Crystal & Case & Theory & Remark & Result \\
\hline
the reaction Ru(C2H5)Cp(CO)2* → Ru(C2H5)Cp(CO)* + CO* on Ru(0001) precovered with 5.0 C2H5 per nm² & 1.59 nm² cell & harmonic transition-state theory on RPBE//rev-vdW-DF2 & the layer rearranges into a higher form than its reference, and a lower one may exist; the search may have missed a lower arrangement of the layer; may be too fast, as any rise to the separated fragments isn't counted & log10(reaction probability per collision from the gas) at 300 °C, site blocking by the layer ignored -36.4 \\
process RuO$_{2}$I(g) + e⁻ → RuO$_{2}$(g) + I⁺(g) + 2e⁻ & - & CCSD(T)//ωB97X-D3(BJ) & not checked against measurements; some of this molecule's thresholds have a large triples correction; includes a large, rough spin-orbit shift & minimum energy thermochemically required for the reaction at 0 K 12.54 eV \\
the gas-phase dissociation IrCp(CO)(SMe2) → Ir(CO)(SMe2) + Cp & - & B2GP-PLYP-D3(BJ)//ωB97X-D3(BJ) & not checked against measurements & BDE at 0 K 3.82 eV \\
HfO$_{2}$ in the tetragonal P42/nmc phase with 12.5% cerium substitution on the cation sublattice & 0% biaxial strain relative to the polar phase's (111) plane, lowest-energy orientation for this phase, one Hf$_{28}$Ce$_{4}$O$_{64}$ SQS cell & PBEsol & not checked against measurements; the tetragonal cell is distorted, and is tetragonal only on average & shortest cell edge in the pseudocubic setting 5.112 Å; intermediate pseudo-cubic cell parameter 5.126 Å; longest pseudocubic lattice parameter 5.179 Å \\
gaseous SeOBr2⁺ & doublet, cation of: dibromooxoselenium & ωB97X-D3(BJ) & - & zero-point vibrational energy (ZPVE) 0.112 eV \\
hexafluorobutadiene adsorbed on bare AlN(10-10) & coverage 1.08 per nm², reacted: split into 3 × F (on Al) and C4F3 (on Al and N), 3 C-F bonds opened & RPBE-D3//r²SCAN+rVV10 & not checked against measurements; other products may be lower & adsorption energy with surface reaction, referenced to the gas-phase molecule (exothermic negative) -8.93 eV \\
In-Ga-Zn oxide (amorphous, 2:1:1 metal atomic ratio) & O atom (bonded to 3 In and 1 Zn; 3.63 Å from the defect) at an O vacancy (charge 0; the missing O was bonded to 4 In; nearest metals In at 1.7 Å, In at 1.9 Å, In at 2.4 Å, In at 2.7 Å and In at 3.6 Å) & HSE06 on r²SCAN geometries & such values missed their lab check; a learned potential made the glass & ¹⁷O quadrupolar coupling constant C_Q -3.85 MHz \\
amorphous Si2N2O surface (NH2: 1.7 nm⁻², OH: 3.4 nm⁻², NH: 3.4 nm⁻²) with adsorbed AlCl3 & coverage 0.85 × 10¹⁴ cm⁻², molecular state & r²SCAN+rVV10 & not checked against measurements; one small patch, and a learned potential made the glass; counts from the monomer, though the vapour can be largely dimers; the surface is metastable, as it has a lower form; a bond of the surface opens & adsorption energy, defined as E(adsorbate/surface) − E(surface) − E(free adsorbate) -2.35 eV \\